When IrRhPt₂O₈ (Pmmm) is calculated with MACE-MPA-0 (machine-learned potential) (remark: doubtful: the cell and its end members may not have kept one structure), the enthalpy of mixing ΔH_mix from the Pmmm end members RhPtO₄ and IrPtO₄ is -2.656 meV/atom.